Simulation summary

amorphous InGaZnO_x (In/Ga/Zn molar ratio 1/2/1), O atom (bonded to 1 In, 1 Ga and 2 Zn; 3.69 Å from the defect) at interstitial H (charge -1; as H on metal; nearest metals In at 1.8 Å, Ga at 2.2 Å, Ga at 2.7 Å, Zn at 3.1 Å and In at 3.1 Å)
functional: HSE06 on r2SCAN geometries
remark: such values missed their lab check; a learned potential made the glass; usually not the lowest form at this charge
¹⁷O quadrupolar coupling constant C_Q: -1.97 MHz

amorphous InGaZnO_x (In/Ga/Zn molar ratio 4/2/3), O atom (bonded to 2 In and 1 Zn; to 3 In and 1 Zn without the defect; 2.57 Å from the defect) at an O vacancy holding one H (charge -1; as H on metal; the missing O was bonded to 1 In, 1 Ga and 2 Zn; nearest metals Ga at 1.7 Å, Zn at 2.1 Å, In at 2.5 Å, Zn at 2.9 Å and Zn at 3.5 Å)
functional: HSE06 on r2SCAN geometries
remark: such values missed their lab check; a learned potential made the glass; it may ionize in a larger cell; metals trap two of the electrons, and in HSE06 such forms are almost never as stable as charge +1
¹⁷O quadrupolar coupling constant C_Q: 4.63 MHz